Computed values

| Crystal | Case | Method | Length of the breaking Ru-O bond in the transition state [Å] | Magnitude of the imaginary vibrational wavenumber at the saddle point, slab kept rigid [cm-1] | net Bader charge of the adsorbate at the transition state [e] | E_ZPE(TS) − E_ZPE(IS) [eV] |
|---|---|---|---|---|---|---|
| the reaction RuO(Me-amd)* → Ru(Me-amd)* + O* on Ru(0001) | Me-amd: N,N'-dimethylacetamidinate | rev-vdW-DF2 | 2.59 | 170 | -1.20 | -0.04 |